DFT results

Compound & System & Functional & Remark & Result \\
\hline
reaction Ru(CH2CHCHCH2)(PhEt)* → Ru(CH2CHCHCH2)* + PhEt* on Ru(0001) & PhEt: ethylbenzene & harmonic transition-state theory on RPBE//rev-vdW-DF2 & - & log10 of the rate constant of the forward reaction in s⁻¹ at 200 °C 12.2; log10 of the rate constant of the forward reaction in s⁻¹ at 300 °C 12.4; log10 of the rate constant of the forward reaction in s⁻¹ at 400 °C 12.5; log10 of the reverse rate coefficient in s⁻¹ per surface site at 300 °C, for unit coverages of the reacting species 2.2; log10 of the reactive sticking probability at 300 °C -2.1 \\
SiH* → H* + Si* on Si-terminated tetragonal WSi2(112) & - & harmonic transition-state theory on r2SCAN+rVV10//rev-vdW-DF2 & the same calculation in rev-vdW-DF2 missed its lab check on barriers & log10 of the rate constant of the forward reaction in s⁻¹ at 200 °C 8.4; log10 of the rate constant of the forward reaction in s⁻¹ at 300 °C 9.3; log10 of the rate constant of the forward reaction in s⁻¹ at 400 °C 9.8; log10 of the reverse rate coefficient in s⁻¹ per surface site at 300 °C, for unit coverages of the reacting species 5.5 \\